| Formula | Space group | System | experiment | Functional | Remark | Result |
|---|---|---|---|---|---|---|
| Mg2ZnTe3 | Cc | - | - | derived from AMSET without the carriers' screening of phonons (r2SCAN's bands fitted to HSE06's, with spin-orbit coupling), and from the phonons' Boltzmann equation (r2SCAN+rVV10) | - | peak p-type ZT at 600 K with the lattice thermal conductivity scaled from 300 K 0.126 |
| La2ScSi2 | P4/mbm | - | - | r2SCAN+rVV10 | - | largest atom-resolved magnetic moment 0.14 Bohr magnetons; μ_0M_s 0.04 T; modulus of the electron spin polarization P(EF) 8 % |
| Hf5Sb3N | P6_3/mcm | - | - | DFT-r2SCAN | - | V/N 19 Å³ per atom |
| CaZn3Ti4O12 | Im-3 | - | - | r2SCAN+U | - | bulk modulus 220 GPa |
| TaCo2B2 | I4/mmm | (112) slab, spin-restricted | - | DFT-r2SCAN | - | surface energy per unit area 3.0 J m⁻² |
| Na17Fe5O16 | Cm | gap: HSE06, wavelength: 234, period: 100, width: 30, height: 150 | - | r2SCAN+U with the gap of HSE06, with independent particles | - | film RI at 234 nm 2.19; k_film(234 nm) 0.73 |
| CuScAs2O7 | C2 | - | - | DFT-r2SCAN | without LO-TO splitting | highest phonon wavenumber at q = 0 (without LO–TO splitting) 930 cm^-1 |
| MnFeGa | P4/nmm | - | - | DFT-r2SCAN | - | calculated Eg 0.0 eV |
| Nd3ScO6 | R-3 | - | - | DFT-r2SCAN | - | bulk modulus 142 GPa |
| Ba3Sc4O9 | R-3m | - | - | r2SCAN0 | - | V/N 14 Å³ per atom |
| BaGa2Sb2O7 | R32 | - | - | MPB, on r2SCAN with the gap of HSE06 | - | shortest wavelength with anomalous dispersion in a waveguide 790 nm |
| nickel orthosilicate (Ni2SiO4) | Fd-3m | - | - | DFT-HSE06 | - | mean free path above which phonons carry half of the heat at 300 K (Boltzmann transport, HSE06) 115.9 nm; four-phonon scattering rate normalized to the total rate for heat-carrying phonons at 300 K (BTE at the HSE06 level) 3.5 % |
| Sr3Mg7Ga4 | C2/m | (112) slab | - | DFT-r2SCAN | - | surface energy per unit area 0.7 J m⁻² |
| CdAlSbSe | Pmn2_1 | - | - | DFT-HSE06 | - | calculated Eg 1.5 eV |
| Cu(IO3)2 | P21 | - | Cu(IO3)2 (monoclinic): formation enthalpy -411 kJ/mol | r2SCAN+U+rVV10 | - | ΔHf -0.5 eV/atom |
| silicon disulfide (SiS2) | Fdd2 | gap: HSE06, wavelength: 589, thickness: 500 | - | r2SCAN with independent particles and HSE06's gap, at long wavelengths | - | long-wavelength refractive index (IPA) 2.20; static birefringence Δn (IPA) 0.054 |
| MgSb2 | I4_122 | - | - | phonons at Γ and the response to a field (r2SCAN) | - | ε_static as supplied to AMSET 17.2; effective PO phonon energy ħω_PO 19 meV |
| Tb2Rh2Ge | C2/c | - | - | DFT-r2SCAN | - | D_calc 10.00 g/cm3; decomposition energy (negative if stable) 40 meV per atom; DOS at EF 0.61 per eV per atom |
| ScNi3Si2 | Pmmn | - | - | DFT-r2SCAN | - | D_calc 5.89 g/cm3; decomposition energy (negative if stable) 19 meV per atom; cohesive energy Ec 5.30 eV/atom; DOS at EF 0.60 per eV per atom |
| Mg2HgTe3 | Cc | temperature: 300, mass of: Hg, mass: 65.4 | - | Boltzmann equation in the hybrid HSE06, with Hg's mass set to 65.4 | - | four-phonon scattering fraction for heat-carrying phonons at 300 K (BTE, HSE06, one element's mass changed) 26.1 %; 50% heat accumulation mean free path Λ50 at 300 K from the Boltzmann transport equation (HSE06, mass substitution on one element) 216.3 nm; κL along a at 300 K (HSE06 BTE, one element's mass changed) 4.31 W m⁻¹ K⁻¹; b-axis lattice thermal conductivity κ_lat at 300 K with mass substitution on one element (HSE06, phonon BTE) 3.99 W m⁻¹ K⁻¹; c-axis κL at 300 K (HSE06, phonon BTE, one element's mass modified) 4.41 W m⁻¹ K⁻¹ |
| epsilon-iron monosilicide | P2_13 | temperature: 300 | thermal conductivity 10 W/(m K) (298 K) | DFT-HSE06 | - | phonon thermal conductivity along c at 300 K from Boltzmann transport calculations with the HSE06 hybrid functional 34.11 W m⁻¹ K⁻¹ |
| KAuCd2 | R3m | - | - | vdW-DF3-opt2 | - | D_calc 6.47 g/cm3; decomposition energy (negative if stable) 54 meV per atom; DOS at EF 0.39 per eV per atom |
| Zr2SeS2 | C2/m | - | - | DFT-r2SCAN | - | width of the hyperbolic energy window 0.00 eV; chroma C* 16; perceptual lightness L* 58.4; color coordinate a* 15; b* color value (+ yellow, − blue) 7; plasma energy (minimum over polarisation directions) 3.03 eV |
| In3AlO6 | Ia-3 | - | - | DFT-r2SCAN | - | clamped-ion permittivity ε∞ computed with the r2SCAN functional 4.02 |